Computed values

- low-cristobalite SiO2(101) covered with OCH3 at an areal density of 4.9 nm⁻², surface C atom (bonded to 2 H and O, and to O of the adsorbate; 0.1 Å below the adsorbate-free surface's top heavy atom) beside reacted atomic O (turned into OH (with H from the slab, on C)), surface coverage 0.61 nm⁻²: r2SCAN on r2SCAN+rVV10 geometries (remark: other products may be lower) Bader atomic charge q(C) in the electronic ground state 1.13 e, Bader atomic charge q(C) in the core-hole final state, hole charge counted -0.01 e
- o-HfO2 [Pca21], N_{O}–Sc_{Hf}, C1-symmetric defect at the 3-fold O site, q = 0: HSE06 at r2SCAN's lattice d(N–O) at the defect 1.493 Å